Computed values

BaNb$_2$O$_6$ (C2/m), -0.8% uniaxial strain along [001] by G0W0+BSE => binding energy of the lowest zero-momentum exciton 0.994 eV, refractive index at 589 nm including excitonic effects 2.051
MgSeO$_4$ (Cmcm) by HSE06+BSE => binding energy of the lowest zero-momentum exciton 1.438 eV, first bright exciton energy E$_X$ 3.942 eV, refractive index at 589 nm including excitonic effects 1.807
Ra$_2$LaSbO$_6$ (R$\bar{3}$), on the lattice of Ra2LaBiO6 by HSE06+BSE (remark: doubtful) => binding energy of the lowest zero-momentum exciton 0.747 eV, refractive index at 589 nm including excitonic effects 2.096
Rb$_3$GaP$_2$O$_8$ (C2/m) by HSE06+BSE => binding energy of the lowest zero-momentum exciton 1.138 eV, refractive index at 589 nm including excitonic effects 1.702